Simulation summary

## AgSn4 (space group P4/nbm), (101) surface, 8.8 Å film
DFT-PBEsol results
E_vac − EF: 4.13 eV

## YNi4GaAl2 (space group R-3m), (11-20) facet, 6.0 Å thick film
DFT-r2SCAN results
E_vac − EF: 4.47 eV

## IrP2 (space group P2_1/c), (010) facet, 14.5 Å thick film
rev-vdW-DF2 results
E_vac − EF: 5.26 eV

## MoPt6Ni5 (space group Immm), (001) facet, 17.1 Å thick film
DFT-r2SCAN results
remark: doubtful
E_vac − EF: 5.13 eV